DFT results

We ran DFT (PBE) on Ba1 Na2 Pt2 (P-3m1, No. 164) and found that its V/N is 27.4 Å^3/atom.